Calculated properties

At the PBE0@PBE level, a (010)-oriented monoclinic ordered In0.25Ga0.5Al0.25P surface (Cm, monoclinic) (4.0 Å thick film) shows an ionization potential (IP) of 6.47 eV. At the DFT (PBE) level, the (110) surface of TaVC2 (P4/mmm) (6.5 Å film) shows a γ_surf of 1.39 J m-2. At the CHGNet 0.3.0+D3(BJ) (machine-learned potential) level, monoclinic AlSe (C2/m, monoclinic) shows an average volume per atom of 24.4 Å3/atom. According to DFT (r2SCAN), a (010)-oriented monoclinic ordered In0.5Al0.5N surface (Cm, monoclinic) (6.6 Å thick film) has an ionization potential (IP) of 5.50 eV. According to hybrid DFT (HSE06), a 2D form of orthorhombic MgCl2 (Pmma, orthorhombic) (3 ML) has an ionization potential (IP) of 8.55 eV. At the DFT (PBE) level, Zr2N (P42/mnm) shows a N(E) within ~0.2 eV of EF of 0.527 states/eV per atom. At the DFT (PBE) level, a Si dopant on an As site (Si(As)) (next to 4 Al) in trigonal GaAl2PAs2 (P3m1, trigonal) (1/8 substitution) shows an a of 3.988 Å, a unit-cell parameter c of 9.875 Å, an average distance from the impurity site to the 4 nearest atoms of 2.450 Å and a volumetric strain based on volume per atom of 0.049 %. According to DFT (PBEsol), the (010) surface of In2AlSb2As (Imm2) (13.3 Å film) has a calculated bandgap energy of 0.47 eV. At the DFT (PBEsol) level, rhombohedral ordered Cd0.8Hg0.2S0.2Se0.8 (R3m, rhombohedral) shows an E_f of -0.49 eV per atom. According to DFT (PBE), a (001)-oriented tetragonal WSi2 surface (I4/mmm, tetragonal) (3.9 Å thick film) has a γ_surf of 2.37 J m-2. According to DFT (r2SCAN), neutral antisite B on the P sublattice (B(P)) in cristobalite-type BPO4 (I-4, tetragonal) (simulation box of 30 atoms) has a cell spin magnetic moment of 2 μB and a largest local spin magnetic moment μ_spin of 0.413 μB. According to DFT (PBEsol), a Ge dopant on an Al site (Ge(Al)) (6-fold site) in monoclinic ordered In0.5Ga0.5AlO3 (Cm, monoclinic) (1/6 substitution) has a substitutional energy of 4.83 eV.